non-crystalline In–Ga–Zn oxide with [In]:[Ga]:[Zn] = 1:1:2, O atom (neighbours Ga at 1.93 Å (which has 3 O), Zn at 2.03 Å (4 O), In at 2.19 Å (5 O), In at 2.33 Å (7 O); 2.81 Å from the defect) at an O vacancy (charge +1; the missing O was bonded to 1 In, 1 Ga and 1 Zn; nearest metals Ga at 1.6 Å, In at 2.0 Å, Zn at 2.4 Å, Zn at 3.2 Å and Zn at 3.3 Å) / LAK on r²SCAN geometries (remark: not checked against measurements; a learned potential made the glass; this form is never the stable one in HSE06) / ¹⁷O Fermi contact term: -49.9 MHz / oxygen-17 principal hyperfine parameter A of smallest magnitude: -39.7 MHz / principal ¹⁷O HFCC (middle in magnitude): -40.0 MHz / ¹⁷O hyperfine coupling A_zz (largest-magnitude principal value): -70.0 MHz
the 180° domain wall on (31-40) in wurtzite LiI, an IDB* with a kink every 3½ cells, whose step moves those kinks, at +3% biaxial strain across the polar axis / r²SCAN+rVV10 (remark: not checked against measurements; small changes of the gap are unreliable) / calculated energy band gap (of a single domain, on the supercell's k-mesh): 4.79 eV / calculated energy band gap (with the walls, on the supercell's k-mesh): 4.77 eV / VBM shift relative to a single domain: 0.02 eV / ΔE_CBM (vs. single domain): 0.00 eV
clean GaN(0001) surface with gallium adatoms in a (2×2) arrangement, neutral Be atom on Ga's site, 1.05 nm² cell / rev-vdW-DF2//r²SCAN+rVV10 (remark: r2SCAN+rVV10 missed its lab check; includes a rearrangement of the surface; the polar slab has an unscreened field) / segregation energy from the fifth atomic layer to the top atomic layer (a site that bears an adatom) (negative if favourable): -0.78 eV
pristine (111) facet of Au, ordered monolayer of the phosphonic acid C12H27O3P (R-PO(OH)2 → RPO3H* + ½ H2, R = dodecyl), 4.58 molecules per nm², 1 per cell / optB88-vdW on rev-vdW-DF2 geometries (remark: not checked against measurements; without the herringbone reconstruction) / per-molecule reaction energy ΔE_r (from the uncoated surface and gaseous reactant, ΔE_r < 0 favorable): -1.91 eV
orthorhombic (Pca2_1) Hf₀.₅Zr₀.₅O₂(111) ferroelectric capacitor with Ru(0001) electrodes at zero bias, 6 cation planes thick, ordered alloy, hcp Ru strained to fit the film, abrupt single-domain model, polarization counted from cubic fluorite, polarized from bottom to top, with one added O atom just above cation plane 1 from the bottom (by its place in the cubic fluorite), one per 45 Å², neutral cell / r²SCAN+rVV10 (remark: not checked against measurements; the defect is spread over several sites) / formation energy of the added O (relative to O2 at 0 K, uncorrected): -1.88 eV / ΔN_e (Bader, defect to bottom electrode's own atoms): -0.68 / electrons transferred from defect to top-electrode atoms (Bader): -0.08 / Bader charge of the added O: -1.30 e
Sn–H bond in gas-phase SnH / r²SCAN-D4//ωB97X-D3(BJ) (remark: not checked against measurements; an atom's spin-orbit lowering may be too small) / bond cleavage energy at 0 K: 2.53 eV
x = 1.5 composition of a-SiOₓ modeled by Si₄₄O₆₆, one H2 molecule / PBE0-D3(BJ) on r²SCAN+rVV10 geometries (remark: not checked against measurements; the glass is a bond-switching model) / dissolution energy at the most favourable site (referenced to the free gas, negative for binding, 5-cell median): -0.16 eV
non-crystalline In–Ga–Zn oxide with [In]:[Ga]:[Zn] = 3:1:1, Zn atom (bonded to 4 O at 1.88 to 2.11 Å), defect-free, quenched sample 2 / r²SCAN with semicore states (remark: such values missed their lab check; a learned potential made the glass) / ⁶⁷Zn C_Q: 25.6 MHz
a 4-atom Ta cluster on bare cubic TaN(100), distorted, unreacted with the surface / r²SCAN+rVV10 (remark: this method missed its lab check; rests on an intact structure that is metastable against reacting with the surface; the slab's magnetism may be an artefact; a soft, vacancy-free slab, unlike the real crystal) / energy of the heaped or upright form less the flat-lying form: 2.61 eV
NH₂* → NH* + H* on N/Ti-terminated TiN(100) / harmonic transition-state theory on RPBE//rev-vdW-DF2 / log10 k_fwd (s⁻¹) at 200 °C: -4.2 / log10 k_fwd (s⁻¹) at 300 °C: -1.3 / log10 k_fwd (s⁻¹) at 400 °C: 0.7 / lg(k_rev/s⁻¹) at 300 °C, site-normalised, unit coverages: 7.3
amorphous oxide of In and Zn in the atomic ratio 1:1, O atom (bonded to 3 In and 1 Zn; 3.47 Å from the defect) at an O vacancy (charge +2; the missing O was bonded to 3 In and 1 Zn; nearest metals Zn at 2.1 Å, In at 2.2 Å, In at 2.5 Å, In at 2.7 Å and Zn at 3.4 Å) / DFT-r2SCAN (remark: such values missed their lab check; a learned potential made the glass) / C_Q(¹⁷O): 2.16 MHz / asymmetry η_Q of the quadrupole coupling tensor: 0.57
M-phase (P21/c) ZrO₂ (1̄11) film with 4 layers of metal ions and vacuum on both sides, bare / r²SCAN+rVV10 (remark: not checked against measurements) / average bond length d_avg of surface O coordinated to 2 metal atoms: 1.98 Å / average Bader charge of 2-fold coordinated surface O: -1.21 e / average bond length d_avg of surface O coordinated to 3 metal atoms: 2.15 Å / average Bader charge of 3-fold coordinated surface O: -1.34 e / average bond length d_avg of surface O coordinated to 4 metal atoms: 2.20 Å / average Bader charge of 4-fold coordinated surface O: -1.37 e